Computed values

Compound & Space group & Functional & Result \\
\hline
Ca2Mg3Ag2 & C2/m & r²SCAN & color coordinate L* 90; CIELAB a* 0.00; b* 2; chroma C* 2 \\
Hf2Zr2Ni2In5 & P2/m & r²SCAN & unscreened plasma frequency 2.96 eV; v_F,rms 3.92 ×10⁵ m/s; resistivity–mean free path product (ρλ) 24.2 ×10⁻¹⁶ Ω m²; min. plasma freq. 2.21 eV; largest intraband plasma frequency 3.96 eV; product of resistivity and electron mean free path along the most favourable axis 14.8 ×10⁻¹⁶ Ω m² \\